DFT results

Si5C4Sn in R3m (at 3 GPa) was studied in rev-vdW-DF2, where its density of states within about 0.2 eV of the Fermi level equals 0.217 states/eV per atom.
aluminium nitride in P63/mmc, hexagonal was studied in HSE06@PBE, where its computed band gap equals 2.92 eV. In the lab, AlN (2H, P63mc) shows a band gap of 6.2 eV (direct).
CsNbO6W in Imma, orthorhombic (+3% biaxial strain parallel to (100)) was studied in PBE, where its electron effective mass equals 0.82 m_e.
PdTi3 in Pm-3m, cubic was studied in MACE-MPA-0 (machine-learned potential), where its volume equals 16.3 Å³/atom.
Within PBEsol, Ta3Re7 in P3m1 (at 2 GPa) is found to have a density of states within about 0.2 eV of the Fermi level of 0.919 states/eV per atom.
strontium lanthanum gallate in I4mm, tetragonal (-1.5% biaxial strain parallel to (100)) was studied in PBEsol, where its computed band gap equals 3.24 eV.
Within SevenNet-l3i5 (machine-learned potential), ordered Ca0.5Sr0.5SnSe3 in Fm-3m, cubic is found to have a bulk modulus of 46 GPa.
Within HSEsol, Sn4S2TeSe in Pm (on the lattice of Ge4S2TeSe) is found to have a computed band gap of 0.00 eV.
Mo2Ni in Fm-3m, cubic was studied in MACE-MPA-0 (machine-learned potential), where its lowest optical phonon at the zone centre (negative if imaginary) equals 130.1 cm⁻¹.
Within MACE-MPA-0+D3(BJ) (machine-learned potential), ordered Ga1.5Al0.5O3 in Cm, monoclinic (-1% biaxial strain parallel to (010)) is found to have a volume of 10.2 Å³/atom.
S4SnTi in Pc, monoclinic (+2.4% biaxial strain parallel to (001)) was studied in PBEsol, where its longest distance from Ti to its first shell of neighbours equals 2.932 Å and its strain normal to the (001) plane equals -1.650 %.
BaO6PbSn2 in Amm2, orthorhombic was studied in PET-OMat-S (machine-learned potential), where its volume equals 14.5 Å³/atom.
Within rigid-ion Morse (force field), ordered Ba0.5Sr0.5O in R-3m, rhombohedral (-3.6% biaxial strain parallel to (11-20)) is found to have a volume of 18.0 Å³/atom.
AsLi2O6Ta in P4/m, tetragonal was studied in PBE (remark: doubtful), where its hole mass (harmonic mean over directions) equals 1.884 m_e.
w-boron nitride in P63mc, hexagonal (uniaxial strain ∥ [0001]: +1%) was studied in non-SCC DFTB (tight binding), where its energy relative to the unstrained cell equals 1.318 meV/atom and its uniaxial stress, positive in tension equals 6.503 GPa.
Within LDA, MoNiRuSi6 in I4mm, tetragonal (at a pressure of 4.5 GPa) is found to have a computed band gap of 0.00 eV.